Simulation summary

Task: estimate the DFT-r2SCAN result for a neutral In-site vacancy (V_{In}) (site 3 of 4) in trigonal In₄GaAlN₆ [P3m1] (36-atom supercell).
Answer: total spin magnetic moment of the cell 3 μ_B and maximum spin magnetic moment on a single atom 0.519 μ_B

Experimentally, the (110) surface of Pt (Fm-3m) has a work function of 5.84 eV (single crystal, (110) face, field emission).
Q: What does RPBE+SOC give for the (110) surface of Pt [Fm-3m] (9.7 Å film)?
A: The E_vac − EF is 5.01 eV.

Task: estimate the HSE06@PBE result for tetragonal lanthanum oxychloride.
Answer: calculated lowest direct band-gap energy E_dir 6.399 eV

Task: estimate the PBE+D3(BJ) result for AgSiF6 [P-1].
Answer: calculated band gap 0.00 eV

Q: What does DFT-PBEsol give for the orthorhombic ordered RuGe₀.₅Si₀.₅(100) surface [Pmn2₁] (d_slab = 8.9 Å)?
A: The E_vac − EF is 4.59 eV.

Task: estimate the DFT-PBE result for a neutral C vacancy (site 5 of 5) in SnSi4C5 [R3m] (40-atom cell, from the pure elements) (remark: doubtful: it includes the strain energy of another functional's geometry).
Answer: formation energy E_f 3.48 eV

Task: estimate the PET-MAD-S 1.6 (machine-learned potential) result for tetragonal Si₃GeSn₂ [I-4m2].
Answer: formation energy from the elements 0.14 eV atom⁻¹

Task: estimate the DFT-r2SCAN result for the rhombohedral PbMgSeTe(11-20) surface [R3m] (d_slab = 4.3 Å).
Answer: calculated band gap 2.27 eV

Task: estimate the rVV10 result for Cl substituting for Se in WSeTe [P63mc] (1 in 8).
Answer: unit cell dimension a 3.461 Å, unit cell dimension c 13.70 Å, average distance from the dopant site to its 3 nearest neighbors 2.579 Å and lattice volume change on a per-atom basis -0.584 %

Q: What does DFT-r2SCAN give for ThCo2 [P6/mmm]?
A: The density ρ is 11.02 g/cc, the ⟨dNN⟩ is 2.524 Å and the Co–neighbour distance averaged over the 3 closest atoms is 2.287 Å.

Q: What does DFT (LDA) give for a sheet of BiSbSeTe2 [C2/m] (2 layers)?
A: The calculated lowest direct band-gap energy E_dir is 0.490 eV.

Task: estimate the DFT-PBE result for trigonal CdZn₂Te₂Se [P3m1].
Answer: formation energy from the elements -0.49 eV atom⁻¹

Measurements on ZrO2 (monoclinic, P21/c) find a mean surface energy of 1.9 J/m² (surface enthalpy, derived from calorimetric data).
Q: What does SevenNet-l3i5+D3(BJ) (machine-learned potential) give for the (100) surface of ZrO2 [Pca21] (7.9 Å film) (remark: doubtful: the cells may differ in a second way, such as a distortion that only some of them made, so their differences needn't come from the stated change)?
A: The surface formation energy is 1.45 J m⁻².

Task: estimate the DFT-PBEsol result for a Mg atom occupying a Ga lattice site (Mg_{Ga}) in orthorhombic GaAl₂N₃ [Cmc2₁] (1 out of 4) (remark: doubtful).
Answer: total spin magnetic moment of the cell 0.438 μ_B and maximum spin magnetic moment on a single atom 0.081 μ_B

Q: What does HSE03 give for the O'3-sodium nickel oxide(100) surface (d_slab = 5.0 Å)?
A: The total magnetic moment per atom is 0.25 μ_B/atom.

Q: What does DFT-r2SCAN give for a neutral Ir vacancy in Ir2P [Fm-3m] (24-atom cell)?
A: The DOS near EF (about ±0.4 eV) is 0.393 states/eV per atom.

Task: estimate the DFT (LDA) result for a (111)-oriented surface of purple gold (AuAl₂) (d_slab = 10.4 Å).
Answer: DOS near EF (about ±0.2 eV) 0.550 states/eV per atom

Task: estimate the DFT-r2SCAN result for a neutral S-on-P antisite in NbPS [Immm] (30-atom cell, from the pure elements) (remark: doubtful: it includes the strain energy of another functional's geometry).
Answer: formation energy E_f 0.35 eV

Q: What does DFT (LDA) give for SrCaMg2O8 [P-1]?
A: The orientationally averaged effective hole mass (harmonic average) is 1.373 m_0.

Q: What does DFT-PBE give for the orthorhombic molybdenum tetraboride(110) surface [Immm] (d_slab = 7.6 Å) (remark: doubtful: it includes the strain energy of another functional's geometry)?
A: The surface formation energy is 2.00 J m⁻².

Task: estimate the PET-MAD-S 1.6 (machine-learned potential) result for trigonal ordered Cd₀.₅Hg₀.₅BeS₂ [P3m1].
Answer: V/N 19.7 Å³ per atom

Task: estimate the DFT-PBEsol result for the neutral Nb self-interstitial (Nbᵢ) in trigonal Ba₃Sr₂Ta₂Nb₂O₁₅ [P3m1] (24-atom supercell) (remark: doubtful).
Answer: total spin magnetic moment of the cell 1.062 μ_B and maximum spin magnetic moment on a single atom 0.155 μ_B

Task: estimate the DFT-PBEsol result for a N atom occupying a C lattice site (N_{C}) (next to 4 Ta) in hexagonal TaSiC₂ [P6₃mc] (1 out of 24) (remark: doubtful: it includes the strain energy of another functional's geometry).
Answer: substitution energy -1.98 eV

Measurements on AlAs (F-43m) find an electron affinity of 3.5 eV (approximate value).
Q: What does DFT-PBEsol give for the aluminum arsenide(110) surface (d_slab = 6.0 Å)?
A: The electron affinity χ is 5.15 eV.